Crystal & Theory & Remark & Inverse interface capacitance with both electronic and lattice screening [m²/F] & Interface contribution to EOT (relaxed ions) [Å] \\
\hline
boron nitride (110) (F-43m)/iridium oxide (100) (P4_2/mnm) interface & r2SCAN+rVV10 & an idealized interface; this method failed its lab check & -2.1 & -0.7 \\
lanthanum oxyfluoride (100) (P4/nmm)/FeCo(110) (Pm-3m) interface & r2SCAN+rVV10 & an idealized interface; this method failed its lab check & 0.2 & 0.1 \\
lanthanum oxyorthosilicate (100) (P2_1/c)/nickel(110) (Fm-3m) interface & r2SCAN+rVV10 & an idealized interface; this method failed its lab check & 0.5 & 0.2 \\
alumina(0001) (R-3c)/ML indium monoselenide interface & r2SCAN+rVV10 & an idealized interface; this method failed its lab check & -0.2 & -0.1 \\
lanthanum oxyfluoride (001) (P4/nmm)/platinum(100) (Fm-3m) interface & r2SCAN+rVV10 & an idealized interface; this method failed its lab check & 0.2 & 0.1 \\
yttrium orthosilicate (20-1) (C2/c)/tantalum(110) (Im-3m) interface & r2SCAN+rVV10 & an idealized interface; this method failed its lab check & 0.0 & 0.0 \\
lithium tantalate (11-20) (R3c)/nickel(100) (Fm-3m) interface & r2SCAN+rVV10 & it rests on a soft mode; an idealized interface; this method failed its lab check & -0.3 & -0.1 \\
I-42m Zr3GeO8(001) on Im-3m Nb(100) & r2SCAN+rVV10 & an idealized interface; this method failed its lab check & -0.4 & -0.1 \\
lanthanum oxybromide (001) (P4/nmm)/tungsten(100) (Im-3m) interface & r2SCAN+rVV10 & an idealized interface; this method failed its lab check & -1.3 & -0.4 \\
hafnium oxide (011) (Pbca)/titanium(0001) (P6_3/mmc) interface & r2SCAN+rVV10 & an idealized interface; this method failed its lab check & -1.5 & -0.5 \\
Pnma LaYO3(110) on monolayer WSe2 & r2SCAN+rVV10 & it rests on a soft mode; an idealized interface; this method failed its lab check & 6.3 & 2.2 \\
P42/nmc HfO2(001), distorted by relaxation, on Im-3m Ta(100) & r2SCAN+rVV10 & an idealized interface; this method failed its lab check & 0.0 & 0.0 \\
yttrium scandate (001) (Pnma)/nickel monoaluminide (110) (Pm-3m) interface & r2SCAN+rVV10 & an idealized interface; this method failed its lab check & 0.3 & 0.1 \\
yttrium oxyfluoride (0001) (R-3m)/cobalt(0001) (P6_3/mmc) interface & r2SCAN+rVV10 & an idealized interface; this method failed its lab check & -0.6 & -0.2 \\
titanium dioxide (101) (P4_2/mnm)/platinum(111) (Fm-3m) interface, which rearranged & r2SCAN+rVV10 & it rests on a soft mode; an idealized interface; this method failed its lab check & 0.1 & 0.1 \\
R-3c Ga2O3(0001) on Fm-3m Al(111) & r2SCAN+rVV10 & an idealized interface; this method failed its lab check & 0.0 & 0.0 \\